DFT results

| Compound | Case | Method | Remark | Result |
|---|---|---|---|---|
| Si(100)-2×1 fully covered by H–Si–Si–NH2 dimers with the same orientation along the row | reaction N-H* + MoOCl4 → N-MoOCl3* + HCl, 1.18 nm² supercell | rev-vdW-DF2//r2SCAN+rVV10 | not checked against measurements; the adsorbed by-product has given its proton to another atom | reaction energy from the separated reactants to the adsorbed products -1.52 eV; byproduct desorption energy, E_des 1.17 eV |
| Si-H/NH-terminated β-Si3N4(0001) (6.0 and 6.0 nm⁻², respectively) | tetrakis(dimethylamido)hafnium adsorbed, 1.50 nm² supercell | transition-state theory on optB88-vdW//r2SCAN+rVV10 | not checked against measurements | log10 of the molecular desorption rate constant in s⁻¹ at 150 °C 10.6; log10 of the molecular desorption rate constant in s⁻¹ at 250 °C 12.6 |
| bare TiN(100) surface | reaction Ru(acac)2(CO)2 → Ru(acac)(CO)2* + acac* (Ru(acac)2(CO)2 = bis(acetylacetonato)dicarbonylruthenium), 1.78 nm² supercell | RPBE//r2SCAN+rVV10 | r2SCAN+rVV10 missed its lab check on barriers; from a constrained structure, not a true saddle | saddle-point energy relative to the isolated reactants 0.74 eV |
| clean copper (111) surface | reaction Ru(EtCp)(dmpd) → C14H19Ru* + H* (by C-H scission; Ru(EtCp)(dmpd) = (2,4-dimethylpentadienyl)(ethylcyclopentadienyl)ruthenium) at a full inhibitor layer of 3-hexyne (bound by hexyne → C6H9* + ½ H2; 2.7 per nm²), less one molecule per cell,, 1.48 nm² supercell | optB88-vdW//r2SCAN+rVV10 | not checked against measurements; an unconfirmed saddle; the inhibitors move aside, over an unknown barrier | saddle-point energy relative to the isolated reactants 0.72 eV; activation barrier relative to the adsorbed state 1.83 eV; change in transition-state energy on inhibition, inhibited minus uninhibited, most favourable site on each surface 0.53 eV |
| H-covered Si0.5Ge0.5(100)-(2×1) in which both atoms of every dimer carry one H each | reaction Si-H* + Ru(EtCp)2 → Si-Ru(EtCp)* + EtCpH (Ru(EtCp)2 = bis(ethylcyclopentadienyl)ruthenium), 1.22 nm² supercell | r2SCAN+rVV10 | not checked against measurements; one random arrangement of the alloy | reaction energy from the separated reactants to the adsorbed products 0.89 eV; overall energy change of reaction from isolated reactants to isolated products 2.16 eV; byproduct desorption energy, E_des 1.27 eV |
| clean cobalt (0001) surface | tricarbonyl(1,3-cyclohexadiene)ruthenium adsorbed, 0.84 nm² supercell | r2SCAN+rVV10 | - | energy of molecular adsorption, with negative values meaning bound -2.82 eV |
| OH-terminated disordered RuO2 layer on Ru(0001) at 3.8 OH/nm², modelling native ruthenium oxide | reaction Ru(EtCp)2 → C14H17Ru* + H* (by C-H scission; Ru(EtCp)2 = bis(ethylcyclopentadienyl)ruthenium), 1.57 nm² supercell | r2SCAN+rVV10 | not checked against measurements; one patch of a glass that a learned potential made | reaction energy from the separated reactants to the adsorbed products -1.95 eV |
| Ge(100)-(2×1) with H-Ge-Ge-H dimers versus OH-terminated amorphous SiO2 (4.1 groups/nm²) | initial uptake of SnCl4 with no inhibitor, precursor supplied at 10 Pa | transition-state theory on HSE06-D3(BJ)//r2SCAN+rVV10 (no better than guessing on published processes) | r2SCAN+rVV10 missed its lab check on sticking probabilities; first steps on ideal surfaces, not a film's selectivity; one patch of a glass that a learned potential made; the slab has a lower form; this approach missed its lab check on selectivity; uptake on H-terminated Ge is rough; uptake on SiO2 may be too low | common logarithm of the H-terminated Ge to SiO2 uptake-rate ratio at T = 550 °C -2.1 |
| clean ruthenium (0001) surface | bis(ethylcyclopentadienyl)ruthenium adsorbed on a full inhibitor layer of 1,3-diisopropylimidazol-2-ylidene (bound by IiPr → C9H15N2* + ½ H2; 1.9 per nm²), at a gas pressure of 10 Pa, in a 1.57 nm² simulation cell | transition-state theory on rev-vdW-DF2//r2SCAN+rVV10 | not checked against measurements; with estimated vibrations | log10(θ) at adsorption-desorption equilibrium for the intact molecule, 250 °C, reactions ignored -9.6 |
| methylated amorphous SiO2 (a model of SiOCH), with 2.8 Si-CH3 and 1.4 OH per nm², carrying the product of O-H* + CoCp(CO)2 → O-Co(CO)2* + CpH | reaction Co(CO)2* + H2 → CoH(CO)2* + H* (with that H on an atom that held the fragment), at a gas pressure of 10 Pa, in a 1.45 nm² simulation cell | transition-state theory on optB88-vdW//r2SCAN+rVV10 | not checked against measurements; one patch of a glass that a learned potential made; the slab may have a lower form; with estimated vibrations | common logarithm of the forward reaction rate coefficient (per second, from the adsorbed state) at 250 °C 8.2 |
| clean molybdenum (110) surface | reaction MoF6 → MoF5* + F* at a full inhibitor layer of acetylacetone (enol) (bound by Hacac → C5H7O2* + ½ H2; 3.3 per nm²), 1.54 nm² supercell | rev-vdW-DF2//r2SCAN+rVV10 | not checked against measurements; the adsorbed precursor is ionized, so this holds only at about one per cell | activation barrier relative to the adsorbed state 1.91 eV |
| a-HfO2 with a surface OH coverage of 6.7 per nm² | Hf(NO3)4 adsorbed on a full inhibitor layer of aniline (bound by aniline + OH* → C6H6N* + H2O; 4.2 per nm²), less one molecule per cell,, 1.19 nm² supercell | optB88-vdW//r2SCAN+rVV10 | not checked against measurements; one patch of a glass that a learned potential made | energy of molecular adsorption, with negative values meaning bound -0.99 eV |
| clean tungsten (110) surface | reaction Mo(cht)(CO)3 → Mo(cht)(CO)2* + CO* (Mo(cht)(CO)3 = tricarbonyl(cycloheptatriene)molybdenum) at a full inhibitor layer of pyridine (bound by pyridine → C5H4N* + ½ H2; 4.7 per nm²), 1.48 nm² supercell | rev-vdW-DF2//r2SCAN+rVV10 | not checked against measurements; a higher saddle may lie on the way; the inhibitors move aside, over an unknown barrier | saddle-point energy relative to the isolated reactants 2.41 eV; activation barrier relative to the adsorbed state 2.95 eV; change in transition-state energy on inhibition, inhibited minus uninhibited, most favourable site on each surface 7.63 eV |
| amorphous TiO2 with 4.1 OH per nm², carrying the product of O-H* + MoO2(acac)2 → O-MoO2(acac)* + Hacac | reaction MoO2(acac)* + H2 → (MoO2(acac)·H2)* (with its H-H bond parted), 1.46 nm² cell | r2SCAN+rVV10 | not checked against measurements; one patch of a glass that a learned potential made; the precursor's own reaction is doubtful | activation barrier relative to the adsorbed state 2.10 eV; saddle-point energy relative to the isolated reactants 1.97 eV |
| bare (001) face of TiSi2 in the C54 structure (Strukturbericht notation) | reaction C2H5O* → C2H4 + OH* at a full inhibitor layer of ethanol (bound by EtOH → C2H5O* + H*; 5.1 per nm²), 1.57 nm² supercell | transition-state theory on rev-vdW-DF2//r2SCAN+rVV10 | r2SCAN+rVV10 missed its lab check on layers' densities and losses; a lower path may exist; the loss may only thin the layer; the slab has a lower form | log₁₀ of the net reaction rate per surface site (s⁻¹) at 150 °C, side reactions ignored -4.2; log₁₀ of the net reaction rate per surface site (s⁻¹) at 250 °C, side reactions ignored -0.9; log₁₀ of the net reaction rate per surface site (s⁻¹) at 350 °C, side reactions ignored 1.3; log₁₀ of the net reaction rate per surface site (s⁻¹) at 450 °C, side reactions ignored 2.9 |
| bare amorphous Al2O3 | reaction [C6H5N]H* + Ru(EtCp)2 → [C6H5N]Ru(EtCp)* + EtCpH (Ru(EtCp)2 = bis(ethylcyclopentadienyl)ruthenium) at a full inhibitor layer of aniline (bound by aniline → C6H6N* + H*; 2.7 per nm²), less one molecule per cell,, 1.11 nm² cell | rev-vdW-DF2//r2SCAN+rVV10 | not checked against measurements; crowded by its periodic images; one patch of a glass that a learned potential made | activation barrier relative to the adsorbed state 3.67 eV |
| hydroxyl-covered wurtzite ZnO(0001) (bridging OH coverage 5.6 nm⁻²) | MoCl5 adsorbed on a full inhibitor layer of (dimethylamino)trimethylsilane (bound by SiMe3(NMe2) + H* → SiC3H9* + C2H7N; 2.8 per nm²), less one molecule per cell,, 1.44 nm² supercell | r2SCAN+rVV10 | the polar slab has an unscreened field | d(Cl_ads–Zn_surf), shortest 2.49 angstrom; d(Mo_ads–O_surf), shortest 1.73 angstrom; Q_Bader(adsorbate) -0.66 e |
| clean platinum (111) surface | reaction C6H15O3Si* → C6H14O3Si + H* at a full inhibitor layer of trimethoxy(propyl)silane (bound by Si(nPr)(OMe)3 → SiC6H15O3* + ½ H2; 1.8 per nm²), 1.67 nm² supercell | RPBE//r2SCAN+rVV10 | r2SCAN+rVV10 missed its lab check on layers' densities and losses | Ea 0.79 eV; ΔE_rxn (adsorbed products) 0.38 eV; reaction energy with products at infinite separation -0.61 eV; byproduct desorption energy, E_des -0.99 eV |
| hydroxylated (0001) surface of hexagonal La2O3 with 10.0 OH groups per nm² | reaction O-H* + HfCp(NMe2)3 → O-Hf(C5H5)(NMe2)2* + HNMe2 (HfCp(NMe2)3 = (cyclopentadienyl)tris(dimethylamido)hafnium), 1.20 nm² supercell | rev-vdW-DF2//r2SCAN+rVV10 | not checked against measurements; the slab has a lower form; the surface has many forms, and lower ones may exist | reaction energy from the separated reactants to the adsorbed products -1.52 eV; overall energy change of reaction from isolated reactants to isolated products -1.53 eV; byproduct desorption energy, E_des -0.01 eV |
| bare TaN(100) (cubic, distorted) | reaction [C4H12NSi]* + Hf(NMe2)4 → NMe2* + [C4H12NSi]Hf(NMe2)3* (Hf(NMe2)4 = tetrakis(dimethylamido)hafnium) at a full inhibitor layer of bis(dimethylamino)dimethylsilane (bound by SiMe2(NMe2)2 → SiC4H12N* + C2H6N*; 1.3 per nm²), 1.54 nm² supercell | r2SCAN+rVV10 | not checked against measurements; from a constrained structure, not a true saddle; its electronic state is in doubt; the ideal slab's distortion is peculiar to this cell | saddle-point energy relative to the isolated reactants 2.34 eV; activation barrier relative to the adsorbed state 3.22 eV |
| bare Ru(0001) versus amorphous SiO2 with 4.1 OH per nm² | initial uptake of bis(1-dimethylamino-2-propoxo)copper with no inhibitor, precursor at 10 Pa | transition-state theory on rev-vdW-DF2//r2SCAN+rVV10 (no better than guessing on published processes) | this method missed its lab check on sticking probabilities; first steps on ideal surfaces, not a film's selectivity; one patch of a glass that a learned potential made; the slab has a lower form; this approach missed its lab check on selectivity; uptake on Ru(0001) may be too high | orders of magnitude by which uptake on Ru(0001) is faster than on SiO2 at 150 °C 0.0; orders of magnitude by which uptake on Ru(0001) is faster than on SiO2 at 250 °C 0.0; orders of magnitude by which uptake on Ru(0001) is faster than on SiO2 at 350 °C 0.0 |
| hydroxylated monoclinic ZrO2(-111), with 4.5 bridging OH per nm², carrying the product of O-H* + Ru(EtCp)(NC4H4) → O-Ru(EtCp)* + pyrrole | reaction Ru(EtCp)* + H2 → RuH(EtCp)* + H* (with that H on an atom that held the fragment), 1.33 nm² supercell | ωB97M-V//r2SCAN+rVV10 | not checked against measurements; a barrierless path may exist; the precursor's own reaction is doubtful | saddle-point energy relative to the isolated reactants 0.39 eV |
| bare Ir(111) | tetrakis(dimethylamido)hafnium adsorbed on a full inhibitor layer of (dimethylamino)trimethylsilane (bound by SiMe3(NMe2) → SiC5H14N* + ½ H2; 1.9 per nm²), 1.59 nm² cell | transition-state theory on optB88-vdW//r2SCAN+rVV10 | not checked against measurements; with estimated vibrations | Arrhenius Ea for molecular desorption at 250 °C 0.91 eV; log10 of the molecular desorption rate constant in s⁻¹ at 150 °C 8.2; log10 of the molecular desorption rate constant in s⁻¹ at 250 °C 10.3; log10 of the molecular desorption rate constant in s⁻¹ at 350 °C 11.7 |
| AlN(0001), with NH2 on three in four of the top Al atoms and NH3 on the rest, carrying the product of N-H* + Ru(EtCp)(dmpd) → N-Ru(EtCp)* + Hdmpd | reaction Ru(EtCp)* + H2 → RuH* + EtCpH, at a gas pressure of 10 Pa, in a 1.00 nm² simulation cell | transition-state theory on optB88-vdW//r2SCAN+rVV10 | not checked against measurements; a lower path may exist; a structure isn't fully relaxed; the polar slab has an unscreened field; the precursor's own reaction is doubtful; the saddle covers only part of the step; the saddle may be that of another motion | kB T² d ln k/dT for the reaction from the adsorbed state at 250 °C 1.97 eV; common logarithm of the forward reaction rate coefficient (per second, from the adsorbed state) at 250 °C -7.1; log10 of the backward rate constant (s⁻¹) at 250 °C 7.1; log10(forward TOF / s⁻¹) at 250 °C, without the back reaction -13.1 |
| clean (010) surface of orthorhombic NiSi (Pnma, b < a and b < c) | reaction MoO2Cl2 → MoOCl2* + O* at a full inhibitor layer of (dimethylamino)trimethylsilane (bound by SiMe3(NMe2) → SiC5H14N* + ½ H2; 0.9 per nm²), at a gas pressure of 10 Pa, in a 1.13 nm² simulation cell | transition-state theory on rev-vdW-DF2//r2SCAN+rVV10 | not checked against measurements; from a constrained structure, not a true saddle; the slab has a lower form; with estimated vibrations | log10 of the backward rate constant (s⁻¹) at 400 °C 11.3; log10(forward TOF / s⁻¹) at 400 °C, without the back reaction 4.2 |
| wurtzite CoO(0001) with 5.7 bridging OH per nm² (a model of native cobalt oxide) | reaction MoO2Cl2 → MoO2Cl* + Cl* at a full inhibitor layer of aniline (bound by aniline + OH* → C6H6N* + H2O; 3.6 per nm²), less one molecule per cell,, 1.40 nm² supercell | optB88-vdW//r2SCAN+rVV10 | not checked against measurements; other bonds change too; this method nearly closes the oxide's gap | reaction energy from the separated reactants to the adsorbed products -3.04 eV |